Calculated properties

rVV10 gives C8H10P2 [P21/c] (under an applied pressure of 4 GPa) a theoretical VBM–CBM gap of 2.83 eV.
DFT-HSE06 gives C13H11Br2N2Sb [Cm] (biaxial ε∥ = +1.6%, (001) plane) a theoretical VBM–CBM gap of 3.00 eV.